First-principles data

CeGdCu2O2Te2 [P4mm], 155Gd Mössbauer spectroscopy
functional: r²SCAN
Gd Mössbauer isomer shift with respect to a source in SmPd3: 0.57 mm/s
e²qQ for Gd: 8.08 mm/s
electric field gradient Vzz at Gd: 18.3 ×10²¹ V/m²
Gd quadrupolar asymmetry parameter ηQ: 0.07

Gd2Co2Al [Immm], 155Gd Mössbauer spectroscopy
functional: r²SCAN
Gd Mössbauer isomer shift with respect to a source in SmPd3: 0.14 mm/s
e²qQ for Gd: -5.45 mm/s
electric field gradient Vzz at Gd: -12.4 ×10²¹ V/m²
Gd quadrupolar asymmetry parameter ηQ: 0.79

SrGdAgS3 [C2/m], 155Gd Mössbauer spectroscopy
functional: r²SCAN
Gd Mössbauer isomer shift with respect to a source in SmPd3: 0.52 mm/s
e²qQ for Gd: 0.76 mm/s
electric field gradient Vzz at Gd: 1.72 ×10²¹ V/m²
Gd quadrupolar asymmetry parameter ηQ: 0.82

GdIr3B2 [P6/mmm], 155Gd Mössbauer spectrum
functional: r²SCAN
Gd Mössbauer isomer shift with respect to a source in SmPd3: 0.44 mm/s
e²qQ for Gd: 9.08 mm/s
electric field gradient Vzz at Gd: 20.6 ×10²¹ V/m²
Gd quadrupolar asymmetry parameter ηQ: 0.00

SrGdCuSe2S [Cmcm], 155Gd Mössbauer spectrum
functional: r²SCAN
Gd Mössbauer isomer shift with respect to a source in SmPd3: 0.55 mm/s
e²qQ for Gd: -0.70 mm/s
electric field gradient Vzz at Gd: -1.60 ×10²¹ V/m²
Gd quadrupolar asymmetry parameter ηQ: 0.95

CaGdCuSe2S [Cmcm], 155Gd Mössbauer spectroscopy
functional: r²SCAN
Gd Mössbauer isomer shift with respect to a source in SmPd3: 0.55 mm/s
e²qQ for Gd: 0.72 mm/s
electric field gradient Vzz at Gd: 1.64 ×10²¹ V/m²
Gd quadrupolar asymmetry parameter ηQ: 0.10

Gd2SiBr2 [P-3m1], 155Gd Mössbauer spectroscopy
functional: r²SCAN+rVV10
Gd Mössbauer isomer shift with respect to a source in SmPd3: 0.52 mm/s
e²qQ for Gd: 0.84 mm/s
electric field gradient Vzz at Gd: 1.91 ×10²¹ V/m²
Gd quadrupolar asymmetry parameter ηQ: 0.13

Li6Gd2UN6 [P-31m], 155Gd Mössbauer spectroscopy
functional: r²SCAN
Gd Mössbauer isomer shift with respect to a source in SmPd3: 0.45 mm/s
e²qQ for Gd: 5.79 mm/s
electric field gradient Vzz at Gd: 13.2 ×10²¹ V/m²
Gd quadrupolar asymmetry parameter ηQ: 0.00

GdCuSnSe3 [Cmcm], 155Gd Mössbauer spectroscopy
functional: r²SCAN
Gd Mössbauer isomer shift with respect to a source in SmPd3: 0.56 mm/s
e²qQ for Gd: -1.07 mm/s
electric field gradient Vzz at Gd: -2.44 ×10²¹ V/m²
Gd quadrupolar asymmetry parameter ηQ: 0.75

GdB2C2 [P4/mbm], 155Gd Mössbauer spectroscopy
functional: r²SCAN
Gd Mössbauer isomer shift with respect to a source in SmPd3: 0.66 mm/s
e²qQ for Gd: 0.46 mm/s
electric field gradient Vzz at Gd: 1.05 ×10²¹ V/m²
Gd quadrupolar asymmetry parameter ηQ: 0.00

FrGdMnSe3 [Cmcm], 155Gd Mössbauer spectrum
functional: r²SCAN+rVV10
Gd Mössbauer isomer shift with respect to a source in SmPd3: 0.52 mm/s
e²qQ for Gd: 2.73 mm/s
electric field gradient Vzz at Gd: 6.19 ×10²¹ V/m²
Gd quadrupolar asymmetry parameter ηQ: 0.47

KGdMo2O8 [P-1], 155Gd Mössbauer spectrum
functional: r²SCAN
Gd Mössbauer isomer shift with respect to a source in SmPd3: 0.58 mm/s
e²qQ for Gd: -2.44 mm/s
electric field gradient Vzz at Gd: -5.53 ×10²¹ V/m²
Gd quadrupolar asymmetry parameter ηQ: 0.62